{"formula": "orthorhombic Ti3Nb13", "sg": "No. 38", "case": "tantalum substitutional on niobium (TaNb) (site 3 of 7), 1-in-26 replacement", "xc": "rev-vdW-DF2", "remark": "doubtful: it includes the strain energy of another functional's geometry", "substitution energy [eV]": 0.04}
{"formula": "trigonal GaAl5", "sg": "No. 164", "case": "germanium substitutional on gallium (GeGa), 1-in-4 replacement", "xc": "MS-PBEl", "substitution energy [eV]": 0.26}
{"formula": "orthorhombic TiIrO4 (010)", "sg": "No. 31", "case": "thickness t = 9.1 Å", "xc": "r²SCAN", "mean distance to the nearest neighbour [Å]": 1.904, "distance between the film's outermost nuclei [Å]": 8.678, "shortest distance between two atoms [Å]": 1.858}
{"formula": "orthorhombic V2Rh3 (001)", "sg": "No. 71", "case": "thickness t = 13.7 Å", "xc": "HSEsol", "remark": "doubtful: it includes the strain energy of another functional's geometry", "surface energy [J/m2]": 2.50}
{"formula": "tetragonal CaPd2Au4", "sg": "No. 139", "case": "cadmium substitutional on gold (CdAu), 1-in-16 replacement", "xc": "GGA-PBEsol", "substitution energy [eV]": -0.26}
{"formula": "orthorhombic Sc2Pd2Ga", "sg": "No. 71", "case": "neutral gallium self-interstitial (Ga_i), 30-atom supercell, elemental reference states", "xc": "HSE", "remark": "doubtful: it includes the strain energy of another functional's geometry", "formation energy [eV]": 0.05}
{"formula": "orthorhombic Zr2Ag2InSn3", "sg": "No. 69", "xc": "MS-PBEl", "density of states within about 0.4 eV of the Fermi level [states/eV per atom]": 0.442}
{"formula": "orthorhombic Ta2WCo5", "sg": "No. 47", "xc": "GGA-PBEsol", "density of states within about 0.4 eV of the Fermi level [states/eV per atom]": 1.016}
{"formula": "W2Mo2SSe7", "sg": "P3m1", "case": "neutral Mo vacancy (next to 6 Se), 36-atom cell, from the pure elements", "xc": "LDA", "remark": "doubtful: it includes the strain energy of another functional's geometry", "formation energy [eV]": 5.61}
{"formula": "triclinic LiCdInTeSe2", "sg": "No. 1", "xc": "HSE", "mean distance from Te to its 4 nearest neighbours [Å]": 2.815}
{"formula": "orthorhombic CdSnO3 (100)", "sg": "No. 62", "case": "thickness t = 5.6 Å", "xc": "LDA", "ionization energy [eV]": 6.40}
{"formula": "stannite Cu2ZnSiTe4", "case": "rhenium substitutional on copper (ReCu), 1-in-10 replacement", "xc": "r2SCAN+rVV10", "remark": "doubtful: the moment doesn't fit the electron count, so bands are partly filled on this k-mesh", "net spin moment of the cell [μB]": 1.5, "largest spin moment on one atom [μB]": 0.777}
{"formula": "orthorhombic ordered Mg0.4Cd0.2Zn0.4Se (100)", "sg": "No. 44", "case": "thickness t = 6.2 Å", "xc": "r2SCAN+D3(BJ)", "electron affinity [eV]": 3.47}
{"formula": "tetragonal LaAgMo2O8", "sg": "No. 82", "xc": "GGA-PBEsol", "bulk modulus [GPa]": 81}
{"formula": "Ca6PdBi2", "case": "(10-10) thin film, ca. 7 Å thick, in the ordered crystal's own setting, outermost Ca sites occupied by Mg", "xc": "r²SCAN", "remark": "doubtful", "work function [eV]": 3.81}
{"formula": "orthorhombic Nb5Si3", "sg": "No. 69", "case": "yttrium substitutional on niobium (YNb) (site 3 of 3), 1-in-20 replacement", "xc": "HSE", "density of states within about 0.4 eV of the Fermi level [states/eV per atom]": 0.289}